Simulation summary

Q: What does DFT (r2SCAN) give for niobium palladium phosphide (NbPd5P) (P4/mmm)?
A: The formation energy from the elements is -0.43 eV atom⁻¹.

Task: estimate the DFT (r2SCAN) result for Ba2Cu2O5 (Pna21).
Answer: electron effective mass along the a axis 2.9 m_e, me* along b 17 m_e and electron effective mass along the c axis 38 m_e

Q: What does DFT (r2SCAN) give for the Mg-Ta-Ir compound Mg2Ta2Ir3 (R-3m)?
A: The 5d-projected local density of states at the Fermi level per eV per tantalum atom is 0.35 and the 5d-projected local density of states at the Fermi level per eV per iridium atom is 0.19.

Task: estimate the DFT (r2SCAN) result for the Ca-Mg-Hf compound CaMg14Hf (P-6m2).
Answer: Drude plasma frequency 3.75 eV, rms electron group velocity at EF 4.89 ×10⁵ m/s, λ × ρ0 19.2 ×10⁻¹⁶ Ω m², lowest Drude plasma frequency 3.38 eV, maximum plasma frequency 3.92 eV and product of bulk resistivity and mean free path (ρ0λ) along the optimal axis 18.2 ×10⁻¹⁶ Ω m²

Q: What does r²SCAN with spin–orbit coupling give for cesium thallium zinc bromide (CsTlZnBr4) (P21/m)?
A: The spin-orbit-induced spin splitting in the valence band is 0.00 meV, the coefficient α of the SOC-induced valence-band spin splitting is 0.00 eV Å, the energy separation of the spin-split conduction bands is 0.00 meV and the k-linear conduction-band spin-splitting coefficient is 0.00 eV Å.

Q: What does DFT (r2SCAN) give for the Sr-Ac-Ga compound SrAcGa3 (Cmcm)?
A: The main component Vzz of the EFG tensor at Sr is 1.01 ×10²¹ V/m², the asymmetry parameter of the electric field gradient at Sr is 0.83, the magnitude of the Sr quadrupole coupling constant is 7.48 MHz, the frequency of the uppermost Sr NQR line is 1.17 MHz, the main component Vzz of the EFG tensor at Ac is -4.47 ×10²¹ V/m² and the asymmetry parameter of the electric field gradient at Ac is 0.26.

Q: What does DFT (r2SCAN) give for the Ba-Ag-In compound Ba2Ag5In3 (Ibam)?
A: The Drude plasma frequency is 3.11 eV, the rms electron group velocity at EF is 4.49 ×10⁵ m/s, the λ × ρ0 is 24.8 ×10⁻¹⁶ Ω m², the lowest Drude plasma frequency is 2.77 eV, the maximum plasma frequency is 3.37 eV and the product of bulk resistivity and mean free path (ρ0λ) along the optimal axis is 21.0 ×10⁻¹⁶ Ω m².

Q: What does DFT (r2SCAN) give for the La-Pd-Zn-Ga compound LaPdZnGa2 (I-4m2)?
A: The formation energy from the elements is -0.70 eV atom⁻¹.

Q: What does DFT (r2SCAN) give for Cs1 Ge2 La1 O6 (C2/c)?
A: The main component Vzz of the EFG tensor at Cs is 5.93 ×10²¹ V/m², the asymmetry parameter of the electric field gradient at Cs is 0.48, the magnitude of the Cs quadrupole coupling constant is 0.492 MHz, the frequency of the uppermost Cs NQR line is 0.103 MHz, the main component Vzz of the EFG tensor at La is 22.2 ×10²¹ V/m² and the asymmetry parameter of the electric field gradient at La is 0.11.

Q: What does r²SCAN+U give for Cl6 Hg3 Np1 Se2 (C2/m)?
A: The average atomic basin volume of mercury from Bader analysis is 27.2 Å³, the average atomic basin volume of neptunium from Bader analysis is 18.2 Å³, the average atomic basin volume of selenium from Bader analysis is 28.6 Å³ and the average atomic basin volume of chlorine from Bader analysis is 31.9 Å³.

Task: estimate the DFT (r2SCAN) result for yttrium nickel germanide (Y3Ni2Ge3) (Cmcm).
Answer: bulk modulus K 102 GPa

Q: What does DFT (r2SCAN) give for zirconium niobium tin carbide (ZrNbSnC) (P-3m1)?
A: The real part ε1 of the complex permittivity for 633 nm light is 2.5 and the imaginary relative permittivity (2nk) at 633 nm is 17.

Q: What does DFT (r2SCAN) give for radium gold fluoride (RaAuF6) (P-1)?
A: The electron occupation of the 5d subshell per gold atom is 8.3, the centroid of the occupied Au 5d PDOS (E_VBM = 0) is -4.80 eV, the electron occupation of the 2p subshell per fluorine atom is 5.6 and the centroid of the occupied F 2p PDOS (E_VBM = 0) is -3.24 eV.

Q: What does r²SCAN+U give for Cl2 F2 K1 V1 (Cmmm)?
A: The magnetization M is 0.00 μ_B/atom.

Q: What does DFT (r2SCAN) give for the Mo-Cr-Ga compound Mo3Cr3Ga2 (R32)?
A: The spontaneous magnetization is 0.075 T and the spin polarization P at the Fermi energy is -1 %.

Q: What does r²SCAN+U shifted to the HSE06 gap give for manganese chromium oxide (Mn3Cr3O8) (C2/m)?
A: The RI (long-wavelength limit) is 2.14, the ε_inf is 4.56, the n at 589 nm is 2.22, the Δn (long-wavelength limit) is 0.100, the Δn(589 nm) is 0.139 and the direct optical absorption onset E_onset at 1 μm⁻¹ is 2.91 eV.